DFT results

Compound & Space group & System & Functional & Remark & Result \\
\hline
HgZn7S6Te2 & P3m1 & +1% biaxial strain in the (0001) plane & HSE06 hybrid DFT & - & calculated minimum direct energy gap 0.999 eV \\
La4Se3SCl4 & Pm & +2.4% biaxial strain in the (001) plane, other dimensions held & r2SCAN meta-GGA & without LO-TO splitting & top zone-centre optical mode 231 1/cm \\
SrCd3O4 & Pm-3m & - & DFT (PBEsol) & - & electronic DOS in a window of about ±0.2 eV centered on the Fermi energy 0.153 states/eV per atom \\
InAl2As3 & Imm2 & - & GFN1-xTB (tight binding) & - & cell volume per atom 22.8 Å³ per atom \\
RhSnV & F-43m & - & HSE06 hybrid DFT & - & calculated energy band gap 1.34 eV \\
F$_{6}$KNaTi & P312 & - & r2SCAN+D3(BJ) & - & relative permittivity ε$_{r}$ (electronic contribution, averaged over directions) 1.966; mean long-wavelength refractive index 1.402; Δn (n$_{e}$ − n$_{o}$) -0.019 \\
HfS$_{5}$SeSn$_{2}$ & P3m1 & - & optPBE-vdW & - & heat of formation -0.89 eV atom⁻¹ \\
AlAuInSc & Pmmm & on the lattice of ScInGaAl & r2SCAN meta-GGA & - & min. optical phonon freq. at Γ (imag. as negative) 57.52 1/cm \\
Mo$_{2}$Ni & I4/mcm & - & BEEF-vdW & - & cell volume per atom 14.3 Å³ per atom \\
Mo$_{2}$Si$_{4}$TaV & Pmm2 & - & PET-MAD-S 1.6 (machine-learned potential) & doubtful: it relaxed to a cell whose proportions differ from the given one's by over 8%; without LO-TO splitting & top zone-centre optical mode 409 1/cm \\
BaGa$_{2}$Te$_{4}$ & Cccm & - & PET-OMat-S (machine-learned potential) & - & Voigt–Reuss–Hill shear modulus 11.01 GPa; Young's modulus (Voigt–Reuss–Hill average) 27.45 GPa; isotropic Poisson ratio (VRH) 0.246; polycrystalline longitudinal elastic wave velocity v$_{l}$ 2.542 km s⁻¹; isotropic aggregate V$_{S}$ 1.475 km s⁻¹; θ$_{D}$ from the mean sound velocity 146.4 K \\
Ca$_{2}$MgO$_{3}$ & P-3m1 & - & LDA+U & - & calculated minimum direct energy gap 4.539 eV \\
FHO & P2$_{1}$2$_{1}$2$_{1}$ & - & r2SCAN+D3(BJ) & - & min. optical phonon freq. at Γ (imag. as negative) 81.13 1/cm \\
AlAsHNa & P6$_{3}$mc & - & PBE0 & - & calculated minimum direct energy gap 4.070 eV; Voigt–Reuss–Hill shear modulus 26.16 GPa; Young's modulus (Voigt–Reuss–Hill average) 63.94 GPa; C11 104.1 GPa; C12 30.28 GPa; C13 16.79 GPa \\
Be$_{3}$S$_{5}$SeZn$_{3}$ & P3m1 & - & PET-MAD-S 1.6 (machine-learned potential) & - & cell volume per atom 17.5 Å³ per atom \\
AsInPd$_{5}$ & P4/mmm & - & rVV10 & - & heat of formation -0.42 eV atom⁻¹ \\
GeHf$_{2}$N & P6$_{3}$/mmc & -2.4% biaxial strain in the (0001) plane & SevenNet-l3i5 (machine-learned potential) & - & E$_{strained}$ − E$_{unstrained}$ 12.86 meV atom⁻¹; mean biaxial stress (tension positive) -5.848 GPa \\
S$_{2}$TeY$_{2}$ & P-3m1 & - & DFT (PBEsol) & - & low-frequency dielectric constant 16.9 \\
AlCu$_{2}$InSe$_{4}$ & I-42m & - & PET-OMat-S (machine-learned potential) & - & cell volume per atom 23.7 Å³ per atom \\
LiZnSn & F-43m & - & HSE06 hybrid DFT & - & C44 10.99 GPa; isotropic Poisson ratio (VRH) 0.388; polycrystalline longitudinal elastic wave velocity v$_{l}$ 3.103 km s⁻¹; isotropic aggregate V$_{S}$ 1.325 km s⁻¹; θ$_{D}$ from the mean sound velocity 165.5 K \\
AlGaHgS$_{3}$Se & P1 & -1% biaxial strain in the (010) plane & MS2 & - & calculated energy band gap 2.00 eV \\
Al$_{2}$Bi$_{3}$Ga$_{3}$Sb$_{2}$ & C2 & - & r2SCAN+SOC & - & calculated energy band gap 0.00 eV \\
carbon diselenide & Cmce & at 4.5 GPa & r2SCAN+D3(BJ) & without LO-TO splitting & top zone-centre optical mode 1311 1/cm \\
LaMo$_{2}$N$_{6}$Y & Pm & -1.2% uniaxial strain along [001] & DFT (PBEsol) & - & min. optical phonon freq. at Γ (imag. as negative) 47.34 1/cm \\
In$_{5}$P$_{4}$Sb & Cm & - & HSE06 hybrid DFT & - & cell volume per atom 27.3 Å³ per atom \\
CdHg3Se4 & Pm-3m & - & HSE03 & - & calculated energy band gap 0.00 eV \\
Mo$_{5}$Si$_{4}$Ti & P4/mmm & - & MACE-MPA-0 (machine-learned potential) & - & cell volume per atom 14.5 Å³ per atom \\
SiGe9 & I-4m2 & -0.8% uniaxial strain along [110] & Tersoff (force field) & - & E$_{strained}$ − E$_{unstrained}$ 0.518 meV atom⁻¹; axial stress under uniaxial loading (tensile positive) -0.924 GPa \\
HgPbS$_{2}$Sn$_{4}$Te$_{4}$ & Cm & - & DFT (PBEsol) & - & heat of formation -0.29 eV atom⁻¹ \\
Pd$_{2}$Ta$_{5}$ & I4/mmm & +2.4% biaxial strain in the (001) plane & LAK & - & electronic DOS in a window of about ±0.2 eV centered on the Fermi energy 0.861 states/eV per atom \\
Ag$_{2}$SbSn & R3m & - & r2SCAN+SOC & doubtful: it includes the strain energy of another functional's geometry & heat of formation 0.14 eV atom⁻¹ \\
half-Heusler PbPtZr & - & - & MS1 & - & calculated energy band gap 0.99 eV \\